{"formula": "orthorhombic BaScAgS₂Se", "sg": "Cmcm, No. 63", "xc": "PET-OMAD-S (machine-learned potential)", "remark": "without LO-TO splitting", "highest-frequency Γ mode without LO–TO splitting [cm-1]": 294}
{"formula": "half-Heusler ScPtSb", "sg": "F4̄3m, No. 216", "case": "(110) plane strained biaxially by -1%", "xc": "PBEsol", "remark": "without LO-TO splitting", "highest-frequency Γ mode without LO–TO splitting [cm-1]": 238}
{"formula": "rhombohedral Cs₂SnTeO₆", "sg": "R3, No. 146", "xc": "SevenNet-l3i5 (machine-learned potential)", "remark": "without LO-TO splitting", "highest-frequency Γ mode without LO–TO splitting [cm-1]": 628}
{"formula": "tetragonal Ag₂InGaSe₄", "sg": "I4̄, No. 82", "xc": "PET-MAD-S 1.6 (machine-learned potential)", "remark": "without LO-TO splitting", "highest-frequency Γ mode without LO–TO splitting [cm-1]": 232}
{"formula": "cubic TiNbMo₄", "sg": "F4̄3m, No. 216", "xc": "r2SCAN", "remark": "doubtful; without LO-TO splitting", "highest-frequency Γ mode without LO–TO splitting [cm-1]": 364}
{"formula": "orthorhombic TiNbRh₄Al₂", "sg": "Pmm2, No. 25", "xc": "PBEsol", "remark": "without LO-TO splitting", "highest-frequency Γ mode without LO–TO splitting [cm-1]": 362}
{"formula": "Heusler ScCu₂In", "sg": "Fm3̄m, No. 225", "case": "(001) plane strained biaxially by -2%", "xc": "CHGNet 0.3.0 (machine-learned potential)", "remark": "without LO-TO splitting", "highest-frequency Γ mode without LO–TO splitting [cm-1]": 159}
{"formula": "InAl2PAs2", "sg": "I-4m2", "case": "-1% uniaxial strain along [110]", "xc": "r2SCAN", "remark": "without LO-TO splitting", "highest-frequency Γ mode without LO–TO splitting [cm-1]": 408}